First-principles data

## Ru (ruthenium) in Fm3̄m, no. 225, compressed along the [100] axis, cell otherwise free to relax
r2SCAN meta-GGA results
remark: run without spin, though a magnetic state lies lower at the highest stress; past the first instability in r2SCAN
interatomic distance of the Ru-Ru neighbours stretched most by the load at 10% strain in compression: 2.779 Å
interatomic distance of the Ru-Ru neighbours stretched most by the load at 12% strain in compression: 2.807 Å
interatomic distance of the Ru-Ru neighbours stretched most by the load at 14% strain in compression: 2.843 Å
interatomic distance of the Ru-Ru neighbours stretched most by the load at 14.5% strain in compression: 2.854 Å
interatomic distance of the Ru-Ru neighbours stretched most by the load at 15% strain in compression: 2.863 Å
interatomic distance of the Ru-Ru neighbours stretched most by the load at 15.5% strain in compression: 2.873 Å